Computed values

bare monoclinic ZrO2(-111), ordered monolayer of the amine C4H11N (R-NH2 → RNH2*, R = butyl) by optB88-vdW on rev-vdW-DF2 geometries (remark: not checked against measurements; a small difference, which magnifies errors) -> differential reaction energy per molecule from 2.25 to 4.51 molecules/nm² (negative = favorable) -1.2 eV
Si at the Σ5 (310)[001] symmetric tilt grain boundary in fcc Cu, substituting for Cu, 4.95 solute atoms per nm² by PBEsol + Landauer transport (remark: the same calculation in r2SCAN missed its lab check on pure metals' clean boundaries; may not be converged) -> change in specific resistance relative to the clean grain boundary 0.253 fΩ m², resistance-area product 0.404 fΩ m², mean electron reflectivity 31.7 %, G/A (Landauer) 0.7833 ×10¹⁵ S/m²
amorphous InGaZnO$_{4}$ quenched at 270 K/ps, Ga atom (bonded to 5 O; to 4 O without the defect; 2.47 Å from the defect) at interstitial H (charge +1; as a hydroxyl; nearest metals Ga at 2.3 Å, Ga at 2.5 Å, In at 3.2 Å, Ga at 3.4 Å and In at 3.5 Å) by r2SCAN (remark: such values missed their lab check; a learned potential made the glass; includes a lasting rearrangement of the glass) -> nuclear quadrupole coupling constant C_Q of ⁷¹Ga 19.7 MHz, asymmetry η$_{Q}$ of the quadrupole coupling tensor 0.46
H-loss channel forming GaHF⁻ in DEA to gaseous GaH$_{2}$F by PBE0-D3(BJ)//ωB97X-D3(BJ) (remark: not checked against measurements) -> thermochemical reaction threshold ΔE(0 K) 1.55 eV
zinc interstitial in amorphous MgAl$_{2}$O$_{4}$, charge +2, Fermi level at mid-gap, mean over cells' lowest sites by DD-PBE0 on r²SCAN geometries (remark: not checked against measurements; a learned potential made the glass) -> solution energy relative to a free zinc atom -1.63 eV
fluorinated (-111) surface of monoclinic HfO$_{2}$ with 18.3 F atoms per nm², reaction Hf* + F* + SiBr4(g) → HfBr* + SiFBr3(g) at a top Hf atom (originally bonded to already come out onto the surface, 6.3 Å from its site, and has 6 F), in a rebuilt form of the surface, 1.31 nm² cell by rev-vdW-DF2//r²SCAN+rVV10 (remark: not checked against measurements; the surface has many rebuilt forms, and lower ones may exist; the surface is metastable, as it has a lower form) -> ligand-uptake reaction energy -0.48 eV
non-crystalline In–Ga–Zn oxide with [In]:[Ga]:[Zn] = 1:1:2, Zn atom (bonded to 3 O and 1 H; to 4 O without the defect; 1.67 Å from the defect) at an O vacancy holding one H (charge -1; as H on metal; the missing O was bonded to 1 In and 2 Zn; nearest metals Zn at 1.9 Å, Zn at 2.3 Å, Zn at 2.9 Å, In at 2.9 Å and Zn at 3.3 Å) by r2SCAN (remark: not checked against measurements; a learned potential made the glass; it may ionize in a larger cell; metals trap two of the electrons, and in HSE06 such forms are almost never as stable as charge +1; includes a lasting rearrangement of the glass; without the cell's charged background, about 0.2 eV higher per unit of positive charge; with the core hole its sign may differ) -> initial-state zinc 1s core-electron binding energy minus its mean value in the film without defects 0.56 eV, initial-state Zn 1s core-level binding energy shift relative to the same atom in the defect-free structure 0.64 eV
the reaction CH3CH(CH2)CH3* → CH3CH(CH)CH3* + H* on Al/Co-terminated CoAl(110) by rev-vdW-DF2 (remark: this method missed its lab check) -> E$_{a}$ from the adsorbed reactant 0.25 eV
gas-phase dissociative ionization e⁻ + GaMe2(nPr) → GaMe(nPr) + CH3⁺ + 2 e⁻ by B2GP-PLYP-D3(BJ)//ωB97X-D3(BJ) (remark: not checked against measurements) -> thermochemical reaction threshold ΔE(0 K) 12.96 eV
amorphous SiO2 between Ru(0001) electrodes with 1.1 more O per nm², Si atom (bonded to 3 O at 1.62 to 1.67 Å and 1 Si at 2.49 Å; 1.3 Å from the defect's centre; 2.9 Å into the amorphous SiO2 from the electrode's outer plane) at an O vacancy (3.8 Å into the amorphous SiO2 from the electrode's outer plane) in a stack by PBEsol ΔSCF on r²SCAN geometries (remark: atoms' shifts narrowly missed their lab check; one small model of the interface; the oxide's binding energies are probably too high) -> silicon 2p photoelectron binding energy E$_{b}$ below the Fermi level, calibrated to one experimental reference line 101.47 eV
c-silicon, Se-Se pair ($\mathrm{Se_{Si}}$–$\mathrm{Se_{Si}}$), net spin 0 μB at charge +2 and 1 μB at charge +1 by HSE06 (remark: such values missed their lab check) -> energy released on relaxing charge state +2 from the equilibrium geometry of charge state +1 to its own 0.02 eV, Huang–Rhys factor on the q = +2 potential energy surface, starting from the q = +1 structure 1.0, ħω_eff, charge state q = +2, along the +2/+1 configuration coordinate 23 meV, energy released on relaxing charge state +1 from the equilibrium geometry of charge state +2 to its own 0.02 eV, Huang–Rhys factor on the q = +1 potential energy surface, starting from the q = +2 structure 0.99, ħω_eff, charge state q = +1, along the +2/+1 configuration coordinate 23 meV
perovskite BiAlO3, stress-free, space group R3c, pseudocubic axes a ≤ b ≤ c by PBEsol (remark: not checked against measurements) -> average cation–anion–cation bond angle between linked octahedra 163.0 degrees, largest cell-angle deviation Δθ$_{max}$ from 90° 0.4 degrees
a-SiO$_{2}$ (4.1 OH/nm²), reaction [C5H9O2]* + Hf(NMe2)4 → NMe2* + [C5H9O2]Hf(NMe2)3 (Hf(NMe2)4 = tetrakis(dimethylamido)hafnium) at a full inhibitor layer of pivalic acid (bound by tBuCOOH + OH* → C5H9O2* + H2O; 2.8 per nm²), less one molecule per cell,, 1.45 nm² cell by r²SCAN+rVV10 (remark: an unconfirmed saddle; one patch of a glass that a learned potential made; the slab has a lower form) -> q$_{B}$(reacting Si, TS) from Bader charge analysis 3.30 e, q$_{B}$(reacting O, TS) from Bader charge analysis -1.43 e, q$_{B}$(reacting Hf, TS) from Bader charge analysis 2.52 e, q$_{B}$(reacting N, TS) from Bader charge analysis -1.21 e
γ-indium monoselenide, substitutional As impurity at the Se site ($\mathrm{As_{Se}}$), on the 3a site with 3 In neighbours at a mean 2.65 Å by r²SCAN+rVV10 -> Bader charge of the As atom in charge state 0 -0.61 e, Bader charge of the As atom in charge state -1 -0.64 e
aluminum nitride (space group P6$_{3}$mc), ordered alloy with C substituting for 1 of 8 N atoms, wurtzite structure, neutral Al8N7C cell of symmetry Cm, in tension along [0001], other stresses relaxed by PBEsol (remark: not checked against measurements; the functionals may not fail in the same way; the cell distorts with no load, and only one orientation of that was followed; earlier instabilities weren't tested) -> ideal tensile strength σ$_{ideal}$ at the first Cauchy stress maximum 38.9 GPa, ε$_{eng}$ at peak tensile stress 15 %, relative change in theoretical tensile strength σ$_{th}$ vs. the pure host -5.2 %
interstitially C-doped asymmetric Σ75 52.2° (3 -4 0)/(2 -11 10) GB of CsCl-type NiAl, site ranked 98 of 108 from the most stable by a learned potential, 0.81 solute atoms per nm² by PBEsol + Landauer transport (remark: the same calculation in r2SCAN missed its lab check on pure metals' clean boundaries; may depend on the cell's size; may not be converged) -> change in specific resistance relative to the clean grain boundary 0.121 fΩ m², resistance-area product 0.810 fΩ m², average reflection probability R for electrons incident from the (3 -4 0) grain 45.4 %, average reflection probability R for electrons incident from the (2 -11 10) grain 45.8 %, G/A (Landauer) 0.5627 ×10¹⁵ S/m²
surface reaction Ir(CH$_{2}$CHCH$_{2}$)(CO)$_{3}$(ads) + H(ads) → Ir(CO)$_{3}$(ads) + CH$_{3}$CHCH$_{2}$(ads) on Si-terminated IrSi(011) (lattice parameters b < a < c) by harmonic transition-state theory on optB88-vdW//rev-vdW-DF2 (remark: the same calculation in rev-vdW-DF2 missed its lab check on barriers; a much lower path may exist; DFT didn't follow the whole path) -> log10 of the forward rate constant in site⁻¹ s⁻¹ at 200 °C and unit coverages -3.9, log10 of the forward rate constant in site⁻¹ s⁻¹ at 300 °C and unit coverages -0.9, log10 of the forward rate constant in site⁻¹ s⁻¹ at 400 °C and unit coverages 1.2, base-10 logarithm of the per-site reverse rate constant in s⁻¹ at 300 °C and unit coverages -7.7
reaction Al(CH3CH(CH2)CH3)2(iPr-amd)* → Al(CH3CH(CH2)CH3)(iPr-amd)* + CH3CH(CH2)CH3* on Al-terminated θ-CuAl2(001), iPr-amd: N,N'-diisopropylacetamidinate by harmonic transition-state theory on RPBE//rev-vdW-DF2 (remark: the reactant is unbound in this method, so this means little) -> log10 k$_{fwd}$ (s⁻¹) at 200 °C -1.4, log10 k$_{fwd}$ (s⁻¹) at 300 °C 0.8, log10 k$_{fwd}$ (s⁻¹) at 400 °C 2.4
tetragonal (P42/nmc) HfO2 with Al on 6.25% of the cation sites and Nb on 6.25% of the cation sites, clamped to the polar phase's (001) plane at -2% biaxial strain, in its own lowest orientation, one quasi-random Hf28Al2Nb2O64 cell by PBEsol (remark: not checked against measurements; the tetragonal cell is distorted, and is tetragonal only on average) -> tr(ε$_{∞}$)/3 5.10
zirconium–tellurium neutral-atom pair in isolation, lowest electronic state found, spin-unrestricted by scalar-relativistic ωB97M-V (remark: unlike r2SCAN's) -> net number of unpaired electrons at 1.2 Å 0.00, net number of unpaired electrons at 1.6 Å 2, net number of unpaired electrons at 1.8 Å 0.00, net number of unpaired electrons at 2 Å 0.00, net number of unpaired electrons at 2.2 Å 0.00, net number of unpaired electrons at 2.4 Å 0.00
gas-phase reaction CH3CH2SH + Si(NH2)4 → NH3 + Si(NH2)3(SCH2CH3), second reactant: a molecular model of an amino group; surface modeled: silicon nitride by ωB97M-V//ωB97X-D3(BJ) (remark: not checked against measurements; part of the path wasn't followed, so the barrier may be higher) -> H(TS) − H(separated reactants) at 298 K on the singlet (S = 0) surface 79.3 kJ mol⁻¹
polar orthorhombic (Pca21) HfO2 with Sr on 6.25% of the cation sites and compensating vacancies on 3.12% of the O sites, with the dopants filling adjacent cation planes in turn, normal to the polar phase's b axis, stress-free, Hf30Sr2O62 cell by HSE06 (remark: not checked against measurements) -> tr(ε$_{∞}$)/3 4.31
gaseous S(O)H2, name: dihydridooxosulfur by ωB97X-D3(BJ) -> harmonic vibrational frequency of mode 1 of 6 (ascending order) 1017 cm⁻¹, harmonic vibrational frequency of mode 2 of 6 (ascending order) 1085 cm⁻¹, harmonic vibrational frequency of mode 3 of 6 (ascending order) 1145 cm⁻¹, harmonic vibrational frequency of mode 4 of 6 (ascending order) 1271 cm⁻¹, harmonic vibrational frequency of mode 5 of 6 (ascending order) 2465 cm⁻¹, harmonic vibrational frequency of mode 6 of 6 (ascending order) 2469 cm⁻¹
SiMe3(NHSiMe3) adsorbed on bare Co(0001), coverage 0.68 per nm², intact by r²SCAN+rVV10 (remark: at best metastable, as a reacted form is lower in r2SCAN+rVV10) -> minimum H-Co distance between adsorbate H and surface Co 2.01 Å, largest-magnitude change in C-H bond length on adsorption (signed) 0.021 Å, largest-magnitude change in Si-C bond length on adsorption (signed) 0.014 Å
InP (space group P63mc), slip by 1/3[-12-10] on (10-10), between atomic planes 2.41 Å apart by LDA on r²SCAN geometries (remark: not checked against measurements) -> unstable stacking fault energy γ$_{usf}$ with relaxation only normal to the slip plane 950 mJ/m²
an adlayer of NH2 on Ru(0001), 1.02 nm² cell by rev-vdW-DF2 -> mean reaction energy per adsorbate for forming the adlayer from NH$_{3}$(g) and H$_{2}$(g), at 1.0 nm⁻² -0.75 eV, mean reaction energy per adsorbate for forming the adlayer from NH$_{3}$(g) and H$_{2}$(g), at 3.9 nm⁻² -0.68 eV, mean reaction energy per adsorbate for forming the adlayer from NH$_{3}$(g) and H$_{2}$(g), at 7.9 nm⁻² -0.67 eV, mean reaction energy per adsorbate for forming the adlayer from NH$_{3}$(g) and H$_{2}$(g), at 9.8 nm⁻² -0.48 eV, mean reaction energy per adsorbate for forming the adlayer from NH$_{3}$(g) and H$_{2}$(g), at 11.8 nm⁻² -0.37 eV, mean reaction energy per adsorbate for forming the adlayer from NH$_{3}$(g) and H$_{2}$(g), at 12.8 nm⁻² -0.21 eV
amorphous In-Ga oxide (In:Ga = 1:1), Ga atom (bonded to 4 O at 1.84 to 1.85 Å), defect-free, quenched sample 3 by r²SCAN with semicore states (remark: such values missed their lab check; a learned potential made the glass) -> nuclear quadrupole coupling constant C_Q of ⁷¹Ga -13.3 MHz
gas-phase reaction W((CH3)3CN)2(N(CH3)2)2 → W((CH3)3CN)2(CH3NCH2) + HN(CH3)2 by transition-state theory on ωB97M(2)//PBE0-D3(BJ) with Lindemann falloff (remark: the same calculation in ωB97M-V missed its lab check on main-group rates; the saddle lies below the separated products; a species has a lower, rearranged form) -> lg(k$_{upper}$ / s⁻¹) at 300 °C, 100 Pa of N$_{2}$ -5.3
Sc-doped wurtzite GaN with Sc on 8.33% of cation sites, (0001) film at 0% biaxial strain, one quasi-random Ga44Sc4N48 cell, uniform polarization reversal through the layered hexagonal structure by r²SCAN+rVV10 (remark: not checked against measurements) -> polarisation switching barrier 514.4 meV per formula unit, energy of the switched state referenced to the as-built state, dopants staying on the same sites 0.0 meV per formula unit
bare Mo(110), C atom (bonded to 3 H and Si; one of 3 alike) of intact adsorbed SiMe3(OMe), coverage 0.89 per nm² by r²SCAN on r²SCAN+rVV10 geometries -> Bader atomic charge q(C) in the electronic ground state -0.73 e, initial-state ΔBE(C 1s) range across like atoms (max − min) 0.28 eV
dangling bond on a Si atom back-bonded to three Si, near the interface between SiO$_{2}$ and Si-strained Si$_{0.75}$Ge$_{0.25}$(001), 0.8 Å into the Si0.75Ge0.25 from interface 2, total charge 0, reaction: Si• + H2O → Si-OH + H by HISS (remark: one path at one site in one model; the bonds that change differ from those named; the released atom ends up bonded, not free; the reactants have a lower arrangement; not checked against measurements) -> activation barrier in the forward direction 1.05 eV, E$_{FS}$ − E$_{IS}$ -0.05 eV
an interstitial O2 molecule in amorphous In-Ga-Zn oxide (In:Ga:Zn = 5:1:6), at a site beside a void where it rests at charge 0 as a triplet O2 molecule, with O bonded to no metal, and O bonded to no metal by HISS (remark: a learned potential made the glass; not checked against measurements, and a related check on crystals missed; one site in one model) -> (0/2-) thermodynamic transition level below the conduction band edge 0.66 eV, (0/-) thermodynamic transition level below the conduction band edge 1.22 eV, (-/2-) thermodynamic transition level below the conduction band edge 0.09 eV